Simulation summary

crystal, space group, system, theory, remark, formation enthalpy [eV per atom], experimental value
rhombohedral SnGeSb2S5, R3m, -, rev-vdW-DF2, -, -0.37, -
hexagonal ZrMoN2, P-6m2, -, PBEsol, -, -1.07, -
tetragonal PCoS3, P4mm, -, rev-vdW-DF2, -, -0.03, -
orthorhombic Zn5SeTe4, Imm2, -, PBEsol, -, -0.44, -
trigonal InGa5Al2S8, P3m1, -, LDA, doubtful: it includes the strain energy of another functional's geometry, -0.76, -
tetragonal PF4I, P4/nmm, -, PET-MAD-S 1.6 (machine-learned potential), -, -2.07, -
Al2SeS, P3m1, -, LDA, -, -0.84, -
monoclinic HfZr3O8, C2/m, -, r2SCAN, doubtful: it includes the strain energy of another functional's geometry, -3.77, -
orthorhombic Si2GeO6, C222, -, MACE-MPA-0 (machine-learned potential), -, -2.55, -
trigonal WVSSe3, P3m1, -, r2SCAN, doubtful: it includes the strain energy of another functional's geometry, -0.76, -
monoclinic WSiC2, Pm, -, r2SCAN, doubtful: it includes the strain energy of another functional's geometry, 0.24, -
rhombohedral ZrTaSi2, R-3m, -, PET-MAD-S 1.6 (machine-learned potential), -, -0.44, -
α-Sn2P2O7, P21/c, -, revPBE, doubtful: it includes the strain energy of another functional's geometry, -1.77, -
InVCSn, P3m1, -, PBE, doubtful, 0.70, -
tetragonal Zn4GeSiO8, I-4, -, PBEsol, -, -1.80, -
hexagonal TlGaS2, P-6m2, -, PET-OMat-S+D3(BJ) (machine-learned potential), -, -0.41, -
Co21In2B6, Fm-3m, -, PBE, -, -0.14, -
rhombohedral RbLiNb2Se6, R32, -, PET-MAD-S 1.6 (machine-learned potential), -, -0.86, -
rhombohedral PbSb2Te4, R-3m, -, LDA, -, -0.20, -
tetragonal Cu2InGaSe4, I-4, -, PBE+D3(BJ), -, -0.41, -
C15 ScAl2, Fd-3m, -, PET-OMAD-S (machine-learned potential), -, -0.49, formation enthalpy = -141.6 kJ/mol (reaction calorimetry)
Zr3V2S2Se8, P3m1, -, PBE, doubtful: it includes the strain energy of another functional's geometry, -1.08, -
tetragonal Ba3ZrSn2O9, P4/mmm, -, PBEsol, -, -2.67, -
trigonal Zn2STe, P3m1, P3m1 order with 38% unlike pairs, LDA, -, -0.60, -